Task: estimate the HSE06 + SOC result for Hg0.1875Mg0.8125S/Hg0.0625Zn0.9375Se on GaAs(001).
Answer: electron barrier from the first layer into the second 0.025 eV, hole barrier from the first layer into the second -1.147 eV, computed first layer's gap 3.195 eV and computed second layer's gap 2.073 eV

Q: What does r²SCAN+rVV10 give for Pm-3m ThRh3(110) on F-43m LiZnN(110) (remark: this method failed a lab check: work of separation)?
A: The work of separation is 2.51 J/m².

Task: estimate the r²SCAN+rVV10 with HSE06 band edges result for the As₂Se₃(010)/La₂Zr₂O₇(110) heterojunction.
Answer: valence offset (film less substrate) 1.28 eV and conduction offset (film less substrate) -2.30 eV

Q: What does r²SCAN+rVV10 with HSE06 band edges give for Sm(0001)/SrSb₂O₆(112̄0) (remark: this method failed a lab check: a barrier's change between two metals on one substrate; 4f levels left out)?
A: The electron barrier is 0.50 eV and the hole barrier is 4.36 eV.